DFT results

When Sc4 Si1 Te3 (No. 221) is calculated with DFT-HSE06, the calculated band gap is 0.0 eV. When Np1 Te2 (No. 129) is calculated with DFT-r2SCAN, the energy of formation is -1.2 eV/atom. We ran DFT-PBEsol on Ca1 Ni1 Sn1 (No. 129) (under uniaxial strain of -1% in the [001] direction) and found that its volume is 22 Å³/atom. We ran r2SCAN+rVV10 on C2 N4 Si1 (No. 224) and found that its calculated smallest direct gap is 4.801 eV. We ran DFT (LDA) on C6 Fe1 P6 Sn2 (No. 162) and found that its calculated band gap is 0.6 eV. When ZrAs2O6F2 (P-3m1) (-2.4% uniaxial strain along [0001]) is calculated with HSE06+D3, the calculated smallest direct gap is 5.847 eV, the energy relative to the unstrained cell is 0.763 meV/atom and the uniaxial stress, positive in tension is -0.279 GPa. When Nb3 W5 (No. 229) (biaxial ε∥ = -2.4%, (001) plane) is calculated with DFT-r2SCAN, the volume is 16 Å³/atom. When Cd4 S1 Se3 (No. 123) is calculated with WC, the density of states within about 0.2 eV of the Fermi level is 0.262 states/eV per atom. We ran DFT-PBEsol on Co3 Mn1 Pd1 (No. 44) (biaxial ε∥ = -1.2%, (010) plane) (remark: doubtful) and found that its longest distance from Mn to its first shell of neighbours is 2.556 Å and its strain normal to the (010) plane is 1.406 %. We ran DFT-r2SCAN on Cd2 Eu1 (No. 74) (remark: doubtful: it includes the strain energy of another functional's geometry) and found that its energy of formation is -0.4 eV/atom. When Co1 Si2 Ti2 (No. 12) is calculated with DFT-PBEsol, the energy of formation is -0.8 eV/atom. We ran SevenNet-0 (machine-learned potential) on Mn3 Se6 V1 (No. 148) (biaxial ε∥ = -0.8%, (0001) plane) and found that its energy relative to the unstrained cell is 0.658 meV/atom and its mean in-plane stress, positive in tension is -0.624 GPa. We ran DFT-HSE06 on Co4 Fe2 Mn1 Pt2 (No. 156) (remark: doubtful: it includes the strain energy of another functional's geometry) and found that its energy of formation is -0.1 eV/atom. When Fe7 Ir3 Ni3 Pd1 (No. 99) is calculated with PET-OMat-S (machine-learned potential), the lowest optical phonon at the zone centre (negative if imaginary) is 38.81 cm⁻¹. We ran BEEF-vdW on Ni1 Sn2 U1 (No. 129) (remark: not the ground state) and found that its net moment is 0.6 μB/atom. When C2N2O6S2 (C2/c) is calculated with DFT (LDA) (remark: doubtful), the hole mass (harmonic mean over directions) is 6.817 m_e.